DFT results

- Zn2Au2Pd (space group R-3m, No. 166): r2SCAN+SOC density of states within about 0.4 eV of the Fermi level 0.233 states/eV per atom
- Mo3TaSe7Te (space group P3m1, No. 156), neutral Mo-site vacancy (V_Mo) (site 1 of 3), 36-atom cell: rVV10 density of states within about 0.4 eV of the Fermi level 0.426 states/eV per atom
- Ni2Co2Si3Ge5 (space group Cm, No. 8), neutral Ge-site vacancy (V_Ge) (next to 2 Co, 2 Ge, 2 Ni and 5 Si), 36-atom cell: DFT (PBEsol) density of states within about 0.4 eV of the Fermi level 0.337 states/eV per atom
- MgLa2Si2 (space group P4/mbm), neutral Mg vacancy, 30-atom cell: DFT (PBEsol) density of states within about 0.4 eV of the Fermi level 0.544 states/eV per atom
- MoTa3 (space group Immm, No. 71), neutral Mo-site vacancy (V_Mo), 36-atom cell: SOGGA density of states within about 0.4 eV of the Fermi level 0.961 states/eV per atom
- Bi3In2Sb (space group P-6m2, No. 187): DFT (PBEsol) density of states within about 0.4 eV of the Fermi level 0.539 states/eV per atom
- CuAu-type IrNb, substitutional Re on the Ir site (Re_Ir), 1 in 16: r2SCAN+SOC density of states within about 0.4 eV of the Fermi level 0.852 states/eV per atom
- AlNi3La2Ge4 (space group P-4m2, No. 115), substitutional Ga on the Ge site (Ga_Ge) (site 1 of 3), 12.5% Ga: r2SCAN+rVV10 density of states within about 0.4 eV of the Fermi level 0.402 states/eV per atom
- tetragonal CuSrO2, substitutional Te on the Cu site (Te_Cu), 1 in 8: DFT (PBEsol) (remark: doubtful: the average over energy may be far from the value at the Fermi level itself, and can even change the other way) density of states within about 0.4 eV of the Fermi level 0.158 states/eV per atom
- Sc5SbBi4 (space group Immm, No. 71), neutral Bi-site vacancy (V_Bi) (site 1 of 2), 30-atom cell: DFT (LDA) density of states within about 0.4 eV of the Fermi level 0.347 states/eV per atom
- MnFe2Pt2Ni5 (space group P4mm): SCAN+rVV10 (remark: doubtful: it relaxed to a cell whose proportions differ from the given one's by over 8%) density of states within about 0.4 eV of the Fermi level 0.808 states/eV per atom, spin polarisation near the Fermi level -54.99 %, largest spin moment on one atom 3.730 μB
- MnBa3Sb2O9 (space group P-3m1, No. 164), substitutional Mo on the Sb site (Mo_Sb), 1 in 4: DFT (PBEsol) density of states within about 0.4 eV of the Fermi level 0.207 states/eV per atom, spin polarisation near the Fermi level -4.96 %, net spin moment of the cell 8.881 μB, largest spin moment on one atom 4.150 μB
- In9Mg2Sr3 (space group C2/m, No. 12), substitutional Ag on the In site (Ag_In) (8-fold site), 1 in 18: r2SCAN+rVV10 density of states within about 0.4 eV of the Fermi level 0.316 states/eV per atom
- NiPd3Co2Fe6 (space group P4mm, No. 99): DFT (LDA) density of states within about 0.4 eV of the Fermi level 0.985 states/eV per atom, spin polarisation near the Fermi level -48.90 %, largest spin moment on one atom 2.787 μB
- V2W2S7Se (space group P3m1, No. 156), neutral vanadium-on-W antisite (site 2 of 2), 36-atom cell: HSE06+D3(BJ) density of states within about 0.4 eV of the Fermi level 0.106 states/eV per atom, spin polarisation near the Fermi level 6.71 %, net spin moment of the cell 6.119 μB, largest spin moment on one atom 1.089 μB
- In2Pd9Y (space group P4/mmm, No. 123), neutral N interstitial defect (N_i), 24-atom cell: DFT (PBEsol) density of states within about 0.4 eV of the Fermi level 0.457 states/eV per atom
- Mo3NbSe8 (space group P-6m2, No. 187): DFT (LDA) density of states within about 0.4 eV of the Fermi level 0.234 states/eV per atom
- Mo3TaSe6Te2 (space group P-6m2, No. 187), substitutional W on the Mo site (W_Mo) (site 1 of 2), 1 in 12: r2SCAN-L (remark: doubtful: the cells may differ in a second way, such as a distortion that only some of them made, so their differences needn't come from the stated change) density of states within about 0.4 eV of the Fermi level 0.224 states/eV per atom
- TiNb8 (space group I4/mmm), Mo substituting for Nb (next to 6 Nb and 2 Ti), 1 in 24: r2SCAN+D3(BJ) density of states within about 0.4 eV of the Fermi level 1.348 states/eV per atom
- TiRuAl5 (space group P4/mmm), Nb substituting for Ti, 1 in 4: DFT (PBEsol) density of states within about 0.4 eV of the Fermi level 0.433 states/eV per atom
- NiCoFe10Mn2 (space group Amm2, No. 38): DFT (PBEsol) (remark: doubtful) density of states within about 0.4 eV of the Fermi level 1.264 states/eV per atom, spin polarisation near the Fermi level 1.51 %, largest spin moment on one atom 2.219 μB
- Cu4RhCa (space group F-43m, No. 216), substitutional Zn on the Cu site (Zn_Cu), 1 in 16: optPBE-vdW density of states within about 0.4 eV of the Fermi level 0.456 states/eV per atom
- NbTa3C2N2 (space group P3m1, No. 156), neutral Nb-site vacancy (V_Nb), 32-atom cell: DFT (r2SCAN) density of states within about 0.4 eV of the Fermi level 0.459 states/eV per atom
- Sn2MoNbS8 (space group Pmm2, No. 25), neutral Nb-on-Sn antisite (Nb_Sn) (site 2 of 2), 24-atom cell: DFT (LDA) density of states within about 0.4 eV of the Fermi level 0.514 states/eV per atom
- VMo3S6Se2 (space group Cm, No. 8), neutral S-site vacancy (v_S) (site 6 of 6), 24-atom cell: DFT (LDA) density of states within about 0.4 eV of the Fermi level 0.285 states/eV per atom, net spin moment of the cell 0.001 μB, largest spin moment on one atom 0.001 μB
- Sc4CNSe2 (space group P2/m, No. 10), neutral N-on-C antisite (N_C), 32-atom cell: DFT (PBEsol) density of states within about 0.4 eV of the Fermi level 0.306 states/eV per atom
- InAg6Sb (space group Pmm2, No. 25): OFR2 density of states within about 0.4 eV of the Fermi level 0.282 states/eV per atom
- ZnPd4Ba2As3 (space group P-4m2, No. 115), substitutional Pt on the Pd site (Pt_Pd) (site 2 of 3), 1 in 16: DFT (PBEsol) (remark: doubtful: the cells may differ in a second way, such as a distortion that only some of them made, so their differences needn't come from the stated change) density of states within about 0.4 eV of the Fermi level 0.474 states/eV per atom
- Ag5Pt (space group P4/mmm, No. 123): DFT (PBEsol) density of states within about 0.4 eV of the Fermi level 0.386 states/eV per atom
- Ca5Pb3 (space group P63/mcm), In substituting for Pb, 1 in 12: optB88-vdW density of states within about 0.4 eV of the Fermi level 0.668 states/eV per atom
- Pd2Si (space group P4/nmm, No. 129): TASK density of states within about 0.4 eV of the Fermi level 0.150 states/eV per atom
- Zn3Hf3N (space group Fd-3m, No. 227), substitutional Y on the Hf site (Y_Hf), 1 in 12: BEEF-vdW (remark: doubtful: the average over energy may be far from the value at the Fermi level itself, and can even change the other way) density of states within about 0.4 eV of the Fermi level 0.585 states/eV per atom